compound, space group, system, functional, calculated VBM–CBM gap [eV]
Al4N6ScY, Cm, +0.75% biaxial strain in the (001) plane, SCAN, 1.79